Computed values

With rVV10, we obtain for Pt3TeSSe4 (P3m1) (-1% biaxial strain in the (0001) plane) a frequency of the lowest Γ-point optical mode (negative values denote imaginary frequencies) of 25.78 cm⁻¹.

With GGA-PBEsol, we obtain for C1 N3 Zr4 (Pm) a frequency of the lowest Γ-point optical mode (negative values denote imaginary frequencies) of 135.6 cm⁻¹, an EPC constant λ of 0.520 and an electron mean free path at 300 K of 3.977 nm.